{"formula": "Ba₂ZrTiO₆", "sg": "Pmm2", "xc": "PW91", "remark": "doubtful", "directional harmonic mean hole mass ⟨1/m_h*⟩⁻¹ [m₀]": 1.267}
{"formula": "Ba₂Zr₂Ti₃O₁₂", "sg": "R3̄", "case": "+4.5% strain along the [112̄0] axis, no transverse cell relaxation", "xc": "DFT-PBEsol", "remark": "doubtful", "directional harmonic mean hole mass ⟨1/m_h*⟩⁻¹ [m₀]": 2.062}
{"formula": "LiLa₂FeO₆", "sg": "R3̄", "case": "+1.2% (0001) biaxial strain", "xc": "DFT-r2SCAN", "directional harmonic mean hole mass ⟨1/m_h*⟩⁻¹ [m₀]": 1.297, "highest spin moment of any atom [μB]": 2.560, "strain energy [meV/atom]": 2.066, "average in-plane stress (σ_xx + σ_yy)/2 (tensile > 0) [GPa]": 2.774}
{"formula": "AlB₇N₈", "sg": "Cm", "case": "under 4 GPa", "xc": "vdW-DF-C09", "remark": "doubtful", "directional harmonic mean hole mass ⟨1/m_h*⟩⁻¹ [m₀]": 1.086}
{"formula": "tin carbide", "sg": "F4̄3m", "case": "in the unit cell of TiC", "xc": "MS2", "directional harmonic mean hole mass ⟨1/m_h*⟩⁻¹ [m₀]": 0.274}
{"formula": "ScB₅N₆", "sg": "R32", "xc": "PBE+D3(BJ)", "remark": "doubtful", "directional harmonic mean hole mass ⟨1/m_h*⟩⁻¹ [m₀]": 2.703}
{"formula": "HfSiC₂", "sg": "Cm", "xc": "DFT-PBE", "directional harmonic mean hole mass ⟨1/m_h*⟩⁻¹ [m₀]": 1.099}
{"formula": "KAlTi₂O₆", "sg": "Amm2", "case": "in the unit cell of KAlZr₂O₆", "xc": "DFT (LDA)", "remark": "doubtful", "directional harmonic mean hole mass ⟨1/m_h*⟩⁻¹ [m₀]": 1.900}